DFT results

r²SCAN+rVV10 predicts that I4/mcm Nb5Ge3(211) on R-3m Th3N4(0001) (remark: this method failed a lab check: work of separation) has a work of interfacial separation of 2.13 J m⁻².

r²SCAN+rVV10 predicts that the cubic Na2Se(111)/hexagonal MoTe2(0001) interface, lattice match 2 has a work of interfacial separation of 0.257 J m⁻², a shortest nearest-neighbour distance across the interface of 3.20 Å and an interfacial dipole shift of -0.543 eV.

r²SCAN+rVV10 gives the bcc W(100)/MoSi2-type OsAl2(001) interface (remark: this method failed a lab check: work of separation) a work of interfacial separation of 5.92 J m⁻².

r²SCAN+rVV10 gives the cubic ZnS(100)/tetragonal Sr4P2O(001) interface a work of interfacial separation of 1.27 J m⁻², a shortest nearest-neighbour distance across the interface of 2.26 Å and an interfacial dipole shift of 1.33 eV.

r²SCAN+rVV10 predicts that the fcc Al(100)/orthorhombic Ta3S2(010) interface, lattice match 2 has a work of interfacial separation of 0.552 J m⁻², a shortest nearest-neighbour distance across the interface of 2.32 Å and a V_CPD of -0.632 eV.

r²SCAN+rVV10 predicts that the cubic SnTe(100)/hexagonal AlN(10-10) interface has a work of interfacial separation of 1.02 J m⁻², a shortest nearest-neighbour distance across the interface of 2.24 Å and an interfacial dipole shift of 0.0165 eV.

r²SCAN+rVV10 gives the tetragonal W5Si3(100)/orthorhombic TiGe2(111) interface a work of interfacial separation of 2.70 J m⁻², a shortest nearest-neighbour distance across the interface of 2.47 Å and a V_CPD of -0.0508 eV.

r²SCAN+rVV10 gives the half-Heusler NdPdBi(110)/tetragonal SnO2(110) interface a work of interfacial separation of 1.95 J m⁻², a shortest nearest-neighbour distance across the interface of 2.21 Å and an interfacial dipole shift of -2.03 eV.

r²SCAN+rVV10 predicts that F-43m BeSe(110) on Ibam Ba2ZnAs2(110) has a work of interfacial separation of 0.335 J m⁻², a shortest nearest-neighbour distance across the interface of 2.16 Å and an interfacial dipole shift of 1.25 eV.

r²SCAN+rVV10 predicts that I41/amd Sn(110) on P6/mmm TaB2(10-11), fit 2 has a work of interfacial separation of 1.53 J m⁻², a shortest nearest-neighbour distance across the interface of 2.39 Å and a V_CPD of 0.0760 eV.

r²SCAN+rVV10 gives the orthorhombic Ba2ZnSb2(110)/trigonal La2O3(0001) interface a work of interfacial separation of 0.521 J m⁻², a shortest nearest-neighbour distance across the interface of 2.53 Å and an interfacial dipole shift of -0.582 eV.

r²SCAN+rVV10 predicts that the tetragonal Cs2HgO2(001)/tetragonal BaAu2O4(112) interface has a work of interfacial separation of 0.690 J m⁻², a shortest nearest-neighbour distance across the interface of 1.96 Å and an interfacial dipole shift of -3.10 eV.

r²SCAN+rVV10 gives the orthorhombic CuTe(001)/chalcopyrite CaGeN2(100) interface, lattice match 2 (remark: this method failed a lab check: work of separation) a work of interfacial separation of 0.460 J m⁻².

r²SCAN+rVV10 gives the cubic Ir(111)/trigonal BaMg2As2(0001) interface (remark: this method failed a lab check: work of separation) a work of interfacial separation of 2.17 J m⁻².

r²SCAN+rVV10 gives P63/mmc Pt2Si3(10-10) on Fm-3m Al(100) a work of interfacial separation of 1.86 J m⁻², a shortest nearest-neighbour distance across the interface of 2.45 Å and a V_CPD of 0.703 eV.

r²SCAN+rVV10 predicts that the cubic NaCl(100)/cubic GaAs(100) interface has a work of interfacial separation of 0.407 J m⁻², a shortest nearest-neighbour distance across the interface of 2.99 Å and an interfacial dipole shift of -0.837 eV.